First-principles data

With PET-OMat-S (machine-learned potential), we obtain for orthorhombic Co2Gd2GeSi5 in Amm2 a ΔHf of -0.7 eV/atom.